compound; symmetry; functional; formation energy [eV/atom]
Zn4Mg3S5Se2; R3m; r2SCAN; -1.18